trigonal PbCa$_{2}$I$_{6}$ in P$\bar{3}$1m, #162 / rev-vdW-DF2 / enthalpy of formation -1.3 eV atom⁻¹
gamma-copper(I) iodide in F$\bar{4}$3m, #216 / PBE0 / enthalpy of formation -0.4 eV atom⁻¹; vs observed: formation enthalpy -67.8 kJ/mol, or -0.351 eV/atom (marshite, 298 K)
monoclinic Ta$_{2}$N$_{3}$F in C2/m, #12 / r2SCAN / enthalpy of formation -1.7 eV atom⁻¹
rhombohedral Al$_{2}$Ti$_{5}$C$_{4}$ in R$\bar{3}$m, #166 / r2SCAN / enthalpy of formation -0.8 eV atom⁻¹
tetragonal Y$_{2}$Ra$_{3}$O$_{5}$Se in P4/mmm, #123 / r2SCAN / enthalpy of formation -3.1 eV atom⁻¹
Lu3SbS6 in C2/c / r2SCAN+rVV10 / enthalpy of formation -1.8 eV atom⁻¹
LaRu2P2 in I4/mmm / r2SCAN / enthalpy of formation -1.2 eV atom⁻¹
monoclinic Al$_{2}$Cu$_{8}$La$_{2}$H in P2, #3, spin-paired calculation / r2SCAN / enthalpy of formation -0.3 eV atom⁻¹